r²SCAN+rVV10 with HSE06 band edges gives Ca2Ge(001)/CdP2(100) a valence offset (film less substrate) of 1.06 eV and a conduction offset (film less substrate) of -0.36 eV. r²SCAN predicts that As-for-Si substitution at the graded interface of SiO2 with (111)-oriented Si (1.95×10¹⁴ atoms/cm²) (remark: a nearly equal site gives another shift; energies inside the oxide are probably several eV too high; an idealized interface; this method failed its lab check) has an energy relative to the main interface site (in place of O, in the interior of SiO2) of 0.87 eV. r²SCAN+rVV10 with HSE06 band edges predicts that ScPdSb(110)/CdCN2(01-12) has a valence offset (film less substrate) of 2.06 eV and a conduction offset (film less substrate) of -1.13 eV. r²SCAN+rVV10 predicts that HgCdTe2(001) [zincblende (100)] on Mg2Ge(110) has a work of separation of 0.73 J/m², a shortest distance across of 2.72 Å and an interface dipole of 0.14 eV. HSE06 + spin-orbit coupling gives Si0.03125Ge0.96875/In0.5625Ga0.4375P on GaAs(110) (remark: this method failed a lab check: barrier for electrons) an electron barrier from the first layer into the second of 0.182 eV. r²SCAN+rVV10 with HSE06 band edges predicts that the ScSb(100)/SrCaGe(001) contact (remark: this method failed a lab check: a barrier's change between two metals on one substrate) has an electron barrier of 0.45 eV and a hole barrier of 0.40 eV. dielectric-dependent PBE0 gives amorphous Zr0.8Sc0.2O1.9 on GaN (remark: a learned potential made the glass) a calculated insulator gap of 5.724 eV. r²SCAN predicts that a film of V on ZnS(110) has an interface energy of 0.10 J/m². r²SCAN with HSE06 band edges predicts that a film of Fe3Pt on ZnO(0001) (remark: this method failed its lab check) has an electron barrier of 0.14 eV and a hole barrier of 2.36 eV. r²SCAN with HSE06 band edges predicts that a film of PdIn on Ge(001) (remark: this method failed its lab check) has an electron barrier of 0.64 eV and a hole barrier of 0.01 eV. r²SCAN gives the Ir(Y) alloy at 450 K a free energy of segregation to grain boundaries of -1.649 eV, a segregation energy at the deepest site of -2.069 eV and a volume added per dissolved atom of 8.171 Å³. r²SCAN+rVV10 with HSE06 band edges predicts that BaO2(001)/ZnGa2S4(100) has a valence offset (film less substrate) of 1.96 eV and a conduction offset (film less substrate) of 2.24 eV. r²SCAN+rVV10 gives ZrB2(10-11) on ZnO2H2(001) (remark: this method failed a lab check: work of separation) a work of separation of 1.78 J/m². r²SCAN+rVV10 gives AlInAs2(112) [zincblende (110)] on InGaAs2(112) [zincblende (110)], lattice match 2 a work of separation of 1.59 J/m², a shortest distance across of 2.47 Å and an interface dipole of 0.01 eV. r²SCAN predicts that Zn in place of Ge or Si at the interface of Si0.5Ge0.5 on Si(110) (1.19×10¹⁴ per cm²) (remark: the alloy is an ordered stand-in) has an energy relative to the main interface site (in place of Si, in the interior of Si) of 0.43 eV, an energy relative to the main interface site (in place of Si, in the fifth atomic layer of Si) of 0.43 eV, an energy relative to the main interface site (in place of Si, in the third atomic layer of Si) of 0.40 eV, an energy relative to the main interface site (in place of Si, in the first atomic layer of Si) of 0.23 eV, an energy relative to the main interface site (in place of Ge, in the first atomic layer of Si0.5Ge0.5) of 0.11 eV and an energy relative to the main interface site (in place of Si, in the first atomic layer of Si0.5Ge0.5) of 0.13 eV. r²SCAN+rVV10 with HSE06 band edges gives Pt(111) on CaWO4(001) (scheelite structure) an electron barrier of 1.79 eV. HSE06 + spin-orbit coupling predicts that the GaAs0.0625P0.9375/GaAs0.875P0.125 heterojunction, pseudomorphic on GaAs0.875P0.125(001) has an electron barrier from the first layer into the second of 0.025 eV, a hole barrier from the first layer into the second of -0.237 eV, a calculated first layer's gap of 1.679 eV and a calculated second layer's gap of 1.466 eV. r²SCAN+rVV10 with HSE06 band edges gives SiGe(110)/InS(100) a valence offset (film less substrate) of 1.56 eV and a conduction offset (film less substrate) of 0.68 eV. r²SCAN+rVV10 predicts that Pt3Sn(111) on top of Li2O(111) (antifluorite type) (remark: this method failed a lab check: a work of adhesion's change between two substrates) has a work of separation of 0.72 J/m², a work of adhesion (at most twice the metal's surface energy) of 0.72 J/m² and a contact angle of 125 degrees. r²SCAN predicts that Hf4CuSi4 on O-terminated diamond(111) has an interface energy of -5.59 J/m². r²SCAN gives Al(001) contact on As-terminated GaAs(001) with As replaced by S at the interface (1.56×10¹⁴ atoms/cm²) (remark: the reference site may not be converged; an idealized interface; this method failed its lab check on Si and Ge) a segregation energy (from the interior of GaAs) of -0.95 eV. r²SCAN with HSE06 band edges predicts that Ni4B3 on 6H-SiC(0001) (remark: this method failed its lab check) has an electron barrier of 1.39 eV and a hole barrier of 1.52 eV. r²SCAN+rVV10 predicts that LaVO4(001) on HgCdO2(100) has a work of separation of 0.99 J/m², a shortest distance across of 2.23 Å and an interface dipole of 0.70 eV. r²SCAN with HSE06 band edges gives a film of Ti on β-Ga2O3(001) (remark: this method failed its lab check) an electron barrier of -0.03 eV and a hole barrier of 4.22 eV. r²SCAN with HSE06 band edges predicts that a film of RuO2 on 3C-SiC(110) (remark: this method failed its lab check) has an electron barrier of 1.32 eV and a hole barrier of 0.90 eV. r²SCAN predicts that a crystalline Ir3Ag gate on amorphous HfSiO4, with 2 O/nm² at the interface (remark: a learned potential made the glass; this method failed its lab check) has an effective work function of 5.714 eV. r²SCAN with hybrid band edges gives the interface between amorphous HfO2 and 1L-MoS2 (remark: a learned potential made the glass; this method failed its lab check) an electron barrier of 2.431 eV and a hole barrier of 1.713 eV. r²SCAN+rVV10 with HSE06 band edges gives P63mc CdS(10-10) on I41/amd TbPO4(100) (remark: 4f levels left out) a valence offset (film less substrate) of 2.44 eV and a conduction offset (film less substrate) of -3.28 eV. r²SCAN with HSE06 band edges predicts that Zr2Rh on Cd2SeTe(001) (remark: this method failed its lab check) has an electron barrier of -0.27 eV and a hole barrier of 1.37 eV. r²SCAN+rVV10 predicts that Im-3m Mo(110) on I-42d AgAlTe2(110) (remark: this method failed a lab check: work of separation) has a work of separation of 1.91 J/m². r²SCAN with HSE06 band edges gives a film of Er3Si5 on Si(001), with W segregation (remark: this method failed its lab check; 4f levels left out) an electron barrier of 0.32 eV and a hole barrier of 0.80 eV. r²SCAN+rVV10 gives Rh(100) on Ta3N5(110) (remark: this method failed a lab check: work of separation) a work of separation of 2.52 J/m².